When P on Zr's site in ZrSiO4 in I41/amd is calculated with r²SCAN with HSE06 band edges (remark: such peaks were too low in GaN; this method missed its lab check on levels), the peak photon energy emitted if electron capture by the +1 charge state is radiative is 1.38 eV. When an O atom (of a hydroxyl; neighbours Ga at 1.89 Å (which has 3 O), Ga at 1.95 Å (4 O); H at 0.988 Å; 0.99 Å from the defect) at an O vacancy holding two H (charge +2; as one H on metal and a hydroxyl; the missing O was bonded to 1 Ga and 3 Zn; nearest metals Ga at 1.7 Å, Zn at 2.0 Å, Zn at 2.1 Å, Zn at 2.4 Å and Ga at 3.3 Å) in a-In–Ga–Zn–O with cation ratio In:Ga:Zn = 1:3:6 is calculated with r²SCAN ΔSCF (remark: a learned potential made the glass; includes a lasting rearrangement of the glass; without the cell's charged background, about 0.2 eV higher per unit of positive charge), the EB(O 1s) − ⟨EB(O 1s, defect-free film)⟩ is 1.89 eV.